Calculated properties

Crystal, Symmetry, Case, Method, Remark, CBM depth below vacuum [eV]
CaGeSeO6(11-20), P312, 9.8 Å thin film, r²SCAN, -, 4.81
BeZn3Te4, I-42m, "(100) surface, 8.9 Å film", r2SCAN+D3(BJ), -, 4.50
ordered In0.2Ga0.8As0.2Sb0.8(11-20), R3m, 6.5 Å thin film, HSE, -, 4.41
CsAuF6 (cesium hexafluoroaurate), R-3m, "(11-20) facet, 8.1 Å thin film", GGA-PBEsol, -, 6.35
thallium cadmium bromide TlCdBr3, Pnma, "(0 1 0) facet, 6.1 Å thin film", N12, -, 3.15
BaCuBSe3(0 0 1), C2/m, 21.2 Å thin film, r2SCAN+D4+SOC, -, 3.24
magnesium cobalt oxide MgCoO3, R-3, "(0001) facet, 9.0 Å thin film", GGA-PBEsol, -, 6.77
double perovskite Ca2CoTeO6(0 1 0), -, 5.6 Å thin film, r²SCAN, -, 4.82
barium osmium hydride Ba2OsH6, Fm-3m, "(1 1 1) facet, 4.6 Å thin film", HSE, -, 0.81
francium magnesium fluoride Fr2MgF4, I4/mmm, "(1 0 0) facet, 6.3 Å thin film", HSE, -, 1.47
LiAlSe2, Pna21, "(010) surface, 16.5 Å film", optB88-vdW, -, 3.08
Zn2SeTe, I-42d, "(110) surface, 14.5 Å film", GGA-PBEsol, -, 3.79
magnesium tin antimonide MgSn2Sb2, Cmc2_1, "(0 1 0) facet, 8.6 Å thin film", r2SCAN+SOC, -, 4.28
hafnium titanium tin sulfide HfTiSnS6, Cm, "atomically thin sheet, number of layers: 3", TASK, doubtful, 5.66
cadmium mercury telluride Cd2HgTe3, Cmc2_1, "(1 1 0) facet, 13.8 Å thin film", GGA-PBEsol, -, 4.17
yttrium nickel bromide Y6NiBr10, P-1, "(0 0 1) facet, 8.3 Å thin film", PBEsol+U, -, 3.46